gaseous RuF(NH2), name: amidofluororuthenium
functional: G0W0@ωB97X-D3(BJ)//ωB97X-D3(BJ)
remark: not checked against measurements
binding energy of occupied level 13 (counted from the highest, with levels of like energy grouped): 14.8 eV
binding energy of occupied level 14 (counted from the highest, with levels of like energy grouped): 15.7 eV
binding energy of occupied level 15 (counted from the highest, with levels of like energy grouped): 16.4 eV
binding energy of occupied level 16 (counted from the highest, with levels of like energy grouped): 16.8 eV
binding energy of occupied level 17 (counted from the highest, with levels of like energy grouped): 25.9 eV
binding energy of occupied level 18 (counted from the highest, with levels of like energy grouped): 26.4 eV

gaseous SiMe2(vinyl), name: dimethyl(vinyl)silicon
functional: G0W0@ωB97X-D3(BJ)//ωB97X-D3(BJ)
remark: not checked against measurements
binding energy of occupied level 13 (counted from the highest, with levels of like energy grouped): 22.2 eV
binding energy of occupied level 14 (counted from the highest, with levels of like energy grouped): 22.7 eV
binding energy of occupied level 15 (counted from the highest, with levels of like energy grouped): 24.1 eV

gaseous Mn(OH)(Me-amd), name: (N,N'-dimethylacetamidinato)(hydroxo)manganese
functional: G0W0@ωB97X-D3(BJ)//ωB97X-D3(BJ)
remark: not checked against measurements
binding energy of occupied level 13 (counted from the highest, with levels of like energy grouped): 11.7 eV
binding energy of occupied level 14 (counted from the highest, with levels of like energy grouped): 11.7 eV
binding energy of occupied level 15 (counted from the highest, with levels of like energy grouped): 12.6 eV
binding energy of occupied level 16 (counted from the highest, with levels of like energy grouped): 13.6 eV
binding energy of occupied level 17 (counted from the highest, with levels of like energy grouped): 13.7 eV
binding energy of occupied level 18 (counted from the highest, with levels of like energy grouped): 14.0 eV

gaseous n-C3F7, name: heptafluoropropyl radical
functional: G0W0@ωB97X-D3(BJ)//ωB97X-D3(BJ)
remark: not checked against measurements
binding energy of occupied level 13 (counted from the highest, with levels of like energy grouped): 20.8 eV
binding energy of occupied level 14 (counted from the highest, with levels of like energy grouped): 21.5 eV
binding energy of occupied level 15 (counted from the highest, with levels of like energy grouped): 21.7 eV
binding energy of occupied level 16 (counted from the highest, with levels of like energy grouped): 23.1 eV
binding energy of occupied level 17 (counted from the highest, with levels of like energy grouped): 24.6 eV
binding energy of occupied level 18 (counted from the highest, with levels of like energy grouped): 26.9 eV

gaseous NbF5(OH2), name: aquapentafluoroniobium
functional: G0W0@ωB97X-D3(BJ)//ωB97X-D3(BJ)
remark: not checked against measurements
binding energy of occupied level 13 (counted from the highest, with levels of like energy grouped): 36.5 eV

gaseous GeCl2(OH), name: dichloro(hydroxo)germanium
functional: G0W0@ωB97X-D3(BJ)//ωB97X-D3(BJ)
remark: not checked against measurements
binding energy of occupied level 13 (counted from the highest, with levels of like energy grouped): 16.2 eV
binding energy of occupied level 14 (counted from the highest, with levels of like energy grouped): 16.6 eV
binding energy of occupied level 15 (counted from the highest, with levels of like energy grouped): 18.9 eV
binding energy of occupied level 16 (counted from the highest, with levels of like energy grouped): 25.2 eV
binding energy of occupied level 17 (counted from the highest, with levels of like energy grouped): 25.8 eV
binding energy of occupied level 18 (counted from the highest, with levels of like energy grouped): 31.6 eV

gaseous IrCl, name: iridium monochloride
functional: G0W0@ωB97X-D3(BJ)//ωB97X-D3(BJ)
remark: not checked against measurements
binding energy of occupied level 13 (counted from the highest, with levels of like energy grouped): 13.4 eV
binding energy of occupied level 14 (counted from the highest, with levels of like energy grouped): 13.6 eV
binding energy of occupied level 15 (counted from the highest, with levels of like energy grouped): 24.4 eV

gaseous SiCl2(NMe3), name: dichloro(trimethylamine)silicon
functional: G0W0@ωB97X-D3(BJ)//ωB97X-D3(BJ)
binding energy of occupied level 13 (counted from the highest, with levels of like energy grouped): 18.1 eV

gaseous Co(O2CH), name: (formato)cobalt
functional: G0W0@ωB97X-D3(BJ)//ωB97X-D3(BJ)
remark: not checked against measurements
binding energy of occupied level 13 (counted from the highest, with levels of like energy grouped): 14.8 eV
binding energy of occupied level 14 (counted from the highest, with levels of like energy grouped): 15.6 eV
binding energy of occupied level 15 (counted from the highest, with levels of like energy grouped): 16.4 eV
binding energy of occupied level 16 (counted from the highest, with levels of like energy grouped): 19.7 eV
binding energy of occupied level 17 (counted from the highest, with levels of like energy grouped): 29.9 eV
binding energy of occupied level 18 (counted from the highest, with levels of like energy grouped): 32.9 eV

gaseous SnMeCl2, name: dichloro(methyl)tin
functional: G0W0@ωB97X-D3(BJ)//ωB97X-D3(BJ)
remark: not checked against measurements
binding energy of occupied level 13 (counted from the highest, with levels of like energy grouped): 24.9 eV

gaseous BMe2(hfac), name: (hexafluoroacetylacetonato)dimethylborane
functional: G0W0@ωB97X-D3(BJ)//ωB97X-D3(BJ)
binding energy of occupied level 13 (counted from the highest, with levels of like energy grouped): 16.9 eV
binding energy of occupied level 14 (counted from the highest, with levels of like energy grouped): 17.3 eV
binding energy of occupied level 15 (counted from the highest, with levels of like energy grouped): 17.5 eV
binding energy of occupied level 16 (counted from the highest, with levels of like energy grouped): 17.8 eV
binding energy of occupied level 17 (counted from the highest, with levels of like energy grouped): 18.5 eV
binding energy of occupied level 18 (counted from the highest, with levels of like energy grouped): 19.3 eV

gaseous ZrCl2(OMe)2, name: dichlorodimethoxozirconium
functional: G0W0@ωB97X-D3(BJ)//ωB97X-D3(BJ)
remark: not checked against measurements
binding energy of occupied level 13 (counted from the highest, with levels of like energy grouped): 38.1 eV

gaseous AsO(OH)2, name: dihydroxooxoarsenic
functional: G0W0@ωB97X-D3(BJ)//ωB97X-D3(BJ)
remark: not checked against measurements
binding energy of occupied level 13 (counted from the highest, with levels of like energy grouped): 16.1 eV
binding energy of occupied level 14 (counted from the highest, with levels of like energy grouped): 16.4 eV
binding energy of occupied level 15 (counted from the highest, with levels of like energy grouped): 18.5 eV
binding energy of occupied level 16 (counted from the highest, with levels of like energy grouped): 20.6 eV
binding energy of occupied level 17 (counted from the highest, with levels of like energy grouped): 29.0 eV
binding energy of occupied level 18 (counted from the highest, with levels of like energy grouped): 30.0 eV

gaseous AuCl2, name: gold dichloride
functional: G0W0@ωB97X-D3(BJ)//ωB97X-D3(BJ)
remark: not checked against measurements
binding energy of occupied level 13 (counted from the highest, with levels of like energy grouped): 15.0 eV
binding energy of occupied level 14 (counted from the highest, with levels of like energy grouped): 16.0 eV
binding energy of occupied level 15 (counted from the highest, with levels of like energy grouped): 25.1 eV
binding energy of occupied level 16 (counted from the highest, with levels of like energy grouped): 25.7 eV

gaseous MnMe(CO)4, name: tetracarbonyl(methyl)manganese
functional: G0W0@ωB97X-D3(BJ)//ωB97X-D3(BJ)
remark: not checked against measurements
binding energy of occupied level 13 (counted from the highest, with levels of like energy grouped): 16.8 eV
binding energy of occupied level 14 (counted from the highest, with levels of like energy grouped): 18.9 eV
binding energy of occupied level 15 (counted from the highest, with levels of like energy grouped): 19.3 eV
binding energy of occupied level 16 (counted from the highest, with levels of like energy grouped): 19.6 eV
binding energy of occupied level 17 (counted from the highest, with levels of like energy grouped): 21.5 eV
binding energy of occupied level 18 (counted from the highest, with levels of like energy grouped): 34.9 eV